Computed values

freestanding ZrO₂ membrane with (111) faces and 2 cation layers, derived from the polar oIII polymorph (Pca2_1), polar along c, each face carrying 4 H₂O per 46 Å² cell, with 1 H⁺ fewer on the positive face and 1 more on the negative face
functional: LDA on r2SCAN+rVV10 geometries
remark: not checked against measurements; some molecules are loosely bound and turn easily; sensitive to the arrangement of H
vacuum level on the side the polarization points toward minus that on the opposite side: 0.63 eV

a free-standing (101) film of 6 cation layers cut from polar orthorhombic (Pca21) HfO2, polar axis c, with 1 × (OH⁻ added on the positive face and H⁺ added on the negative face) per 36 Å² cell
functional: r2SCAN on r2SCAN+rVV10 geometries
remark: not checked against measurements; sensitive to the arrangement of H
vacuum level on the side the polarization points toward minus that on the opposite side: 0.12 eV

freestanding Hf₀.₅Zr₀.₅O₂ membrane with (001) faces and 6 cation layers, derived from the polar oIII polymorph (Pca2_1), c is the polar axis, cation planes alternate between Hf and Zr, top and bottom surfaces each gain 1 H₂O per cell (26 Å²), face names follow the as-cut polarization
functional: r2SCAN+rVV10
remark: not checked against measurements; the film left that phase as it relaxed, and what it became depends on the search; sensitive to the arrangement of H
vacuum level on the side the polarization points toward minus that on the opposite side: 0.53 eV

substrate-free film of 3 cation layers cut parallel to (0001) from a wurtzite-type ZnO crystal (P63mc), 2×2 lateral cell of 36 Å², positive face decorated with OH⁻ and negative face with H⁺, 2 per face per cell
functional: PBEsol on r2SCAN+rVV10 geometries
remark: not checked against measurements; sensitive to the arrangement of H
vacuum level on the side the polarization points toward minus that on the opposite side: -0.72 eV

a free-standing (0001) film of 6 cation layers cut from wurtzite (P63mc) GaN, 2×2 cell, with 3 × (OH⁻ added on the positive face and H⁺ added on the negative face) per 35 Å² cell
functional: PBEsol on r2SCAN+rVV10 geometries
remark: not checked against measurements; sensitive to the arrangement of H
vacuum level on the side the polarization points toward minus that on the opposite side: 2.65 eV

a free-standing (0001) film of 6 cation layers cut from wurtzite (P63mc) AlN, 2×2 cell, with 3 × (NH2⁻ added on the positive face and H⁺ added on the negative face) per 33 Å² cell
functional: PBEsol on r2SCAN+rVV10 geometries
remark: not checked against measurements; sensitive to the arrangement of H
vacuum level on the side the polarization points toward minus that on the opposite side: 1.48 eV